| Formula | System | Theory | Remark | Ground-state Bader charge of Ta [e] | Bader charge on Ta in the core-hole state, including the charge of the hole [e] |
|---|---|---|---|---|---|
| bare Ta(110) | surface Ta atom (bonded to H and 10 Ta, and to C of the adsorbate; level with the adsorbate-free surface's top heavy atom; one of 3 alike) beside the adsorbed product of the step AlMe2* → AlMe* + Me* (earlier: AlMe3 monomer dissociates at its bond to Me), coverage 0.81 per nm² | r²SCAN on r²SCAN+rVV10 geometries | the product may have lower forms | 0.13 | -0.57 |